First-principles data

Task: estimate the HSEsol result for a (001) slab of Ca2MgO3 (calcium magnesium oxide) in #71 (19.5 Å film).
Answer: IP 4.2 eV

Q: What does TM give for a (010) slab of SnSi6C in #8 (3.6 Å film)?
A: The IP is 4.8 eV.

Q: What does DFT (r2SCAN) give for a (11-20) slab of CuZnAs (copper zinc arsenide) in #186 (8.2 Å film)?
A: The IP is 4.7 eV.

Task: estimate the hybrid DFT (HSE06) result for a (010) slab of In2AlSb3 (indium aluminum antimonide) in #44 (13.5 Å film).
Answer: IP 4.9 eV

Task: estimate the DFT (LDA) result for a (001) slab of scheelite-type ScLiF4 (12.5 Å film).
Answer: IP 9.4 eV

Q: What does DFT (r2SCAN) give for a (100) slab of YInSe3 (yttrium indium selenide) in #11 (7.0 Å film)?
A: The IP is 5.9 eV.

Q: What does hybrid DFT (HSE06) give for the (11-20) surface of Mg2NiO3 in P-3m1 (6.0 Å film)?
A: The IP is 5.2 eV.

Q: What does DFT (r2SCAN) give for a (001) film of RbTiSe2 (about 8 Å thick (on the ordered crystal's own axes))?
A: The IP is 4.3 eV.

Q: What does mBEEF give for a (11-20) slab of RbHgBiBr6 (rubidium mercury bismuth bromide) in #149 (11.0 Å film)?
A: The IP is 7.2 eV.

Q: What does DFT (r2SCAN) give for the (001) surface of PbAl2TiO6 in C2/c (11.1 Å film)?
A: The IP is 6.3 eV.

Q: What does DFT-PBEsol give for a (11-20) slab of KIrS2 (potassium iridium sulfide) in #164 (14.7 Å film)?
A: The IP is 3.4 eV.

Q: What does HSE06+D3 give for a sheet of InSbSe in Pm (2 layers) (remark: doubtful)?
A: The IP is 5.1 eV.

Q: What does HISS give for a (001) slab of Ra2GeO4 in #139 (13.3 Å film)?
A: The IP is 4.1 eV.

Task: estimate the DFT (r2SCAN) result for a (010) slab of Ge4S2SeTe in #11 (9.8 Å film).
Answer: IP 4.7 eV

Q: What does DFT (r2SCAN) give for a (110) slab of Ca-In-Sn-Bi compound CaIn2SnBi2 in #26 (4.2 Å film)?
A: The IP is 4.1 eV.

Task: estimate the HISS result for the (10-10) surface of Ra2SrPo3 in P-3m1 (13.1 Å film) (remark: doubtful: the cell's symmetry or starting geometry may have kept it from a lower structure).
Answer: IP 4.2 eV

Q: What does DFT-PBEsol give for a (001) slab of LuNbO4 (lutetium niobium oxide) in #12 (13.5 Å film)?
A: The IP is 7.4 eV.

Task: estimate the hybrid DFT (HSE06) result for a (110) slab of NaLi2Sb (sodium lithium antimonide) in #225 (16.7 Å film).
Answer: IP 4.0 eV

Q: What does vdW-DF2 give for a sheet of NiC4N2H8O4 in C2/m (2 layers)?
A: The IP is 5.1 eV.

Q: What does hybrid DFT (HSE06) give for a (110) slab of CdSbO2Cl in #11 (6.6 Å film)?
A: The IP is 7.1 eV.

Q: What does DFT-PBEsol give for the (11-20) surface of HgZn2Te3 in P3m1 (8.8 Å film)?
A: The IP is 5.1 eV.

Task: estimate the hybrid DFT (HSE06) result for a (100) slab of Sr2HfS4 (strontium hafnium sulfide) in #55 (7.3 Å film).
Answer: IP 5.3 eV

Q: What does DFT (LDA) give for a (100) slab of ZnAs2 (zinc arsenide) in #96 (8.0 Å film)?
A: The IP is 4.7 eV.

Q: What does hybrid DFT (HSE06) give for a (110) film of MgSbSe2Br (about 11 Å thick (on the ordered crystal's own axes))?
A: The IP is 6.2 eV.

Task: estimate the r2SCAN+D4 result for a free-standing 2D crystal of InGa3Se4 (indium gallium selenide) in #8 (2 layers) (remark: doubtful).
Answer: IP 5.9 eV

Task: estimate the DFT-PBEsol result for a (001) slab of FrCdI3 (francium cadmium iodide) in #12 (6.1 Å film).
Answer: IP 5.9 eV

Q: What does N12-SX give for the (11-20) surface of NaAcTe2 in R-3m (4.7 Å film)?
A: The IP is 5.3 eV.

Q: What does DFT (r2SCAN) give for a (010) slab of Ba2Se3 (barium selenide) in #2 (4.9 Å film)?
A: The IP is 4.3 eV.

Q: What does hybrid DFT (HSE06) give for a (11-20) slab of Hg2Zn3Te5 (mercury zinc telluride) in #160 (8.8 Å film)?
A: The IP is 5.6 eV.

Task: estimate the HISS result for the (100) surface of Ga3NAsSb in Imm2 (5.6 Å film).
Answer: IP 4.8 eV

Q: What does DFT-PBEsol give for a (100) slab of Cd2MgSSe2 in #71 (7.8 Å film)?
A: The IP is 5.1 eV.

Q: What does DFT-PBEsol give for a (100) slab of ZrSnS4 (zirconium tin sulfide) in #4 (12.5 Å film)?
A: The IP is 6.5 eV.